## MoSi2(001)/B2O3(01-11) interface
r2SCAN+rVV10 results
closest atomic contact across the interface: 1.68 Å
dipole potential step across the interface: 0.30 eV

## R-3 Mo3Te4(10-11) on C2/c Ta2O5(111)
r2SCAN+rVV10 with HSE06 band edges results
remark: this method failed a lab check: a barrier's change between two metals on one substrate
electron injection barrier: 1.58 eV
hole injection barrier: 3.11 eV

## HfN(100)/Te(10-10) interface
r2SCAN+rVV10 results
remark: this method failed a lab check: work of separation
interfacial work of separation: 1.88 J m-2

## Sc5Si3(0001)/GaP(111)B interface
r2SCAN+rVV10 results
closest atomic contact across the interface: 2.48 Å
dipole potential step across the interface: -1.46 eV